Simulation summary

[LAK on r2SCAN geometries] amorphous Ga-Zn oxide (Ga:Zn = 1:1), Ga atom (bonded to 4 O; 2.41 Å from the defect) at interstitial H (charge +1; as a hydroxyl; nearest metals Zn at 2.3 Å, Zn at 2.3 Å, Ga at 2.4 Å, Zn at 2.5 Å and Ga at 3.0 Å) (remark: such values missed their lab check; a learned potential made the glass): ⁷¹Ga quadrupolar coupling constant C_Q = 19.5 MHz
[r2SCAN] am-Ga2O3, Ga atom (neighbours O at 1.84, 1.86, 1.90 and 1.93 Å; nearest metal Ga at 2.84 Å; 2.55 Å from the defect) at an O vacancy (charge +2; the missing O was bonded to 3 Ga; nearest metals Ga at 2.3 Å, Ga at 2.3 Å, Ga at 2.5 Å, Ga at 3.1 Å and Ga at 3.1 Å) (remark: such values missed their lab check; a learned potential made the glass): ⁷¹Ga quadrupolar coupling constant C_Q = 28.6 MHz, η (EFG) = 0.49
[r2SCAN] amorphous Ga-Zn oxide (Ga:Zn = 2:1), Ga atom (bonded to 4 O at 1.81 to 1.87 Å), defect-free, quenched sample 8 (remark: such values missed their lab check; a learned potential made the glass; the sign means little, as η is near 1): ⁷¹Ga quadrupolar coupling constant C_Q = 11.7 MHz, η (EFG) = 0.93
[HSE06 on r2SCAN geometries] amorphous Ga-Zn-O with Ga:Zn = 5:1, Ga atom (bonded to 4 O at 1.78 to 1.92 Å), non-defective cell, melt-quench realization 3 (remark: such values missed their lab check; a learned potential made the glass): ⁷¹Ga quadrupolar coupling constant C_Q = 27.4 MHz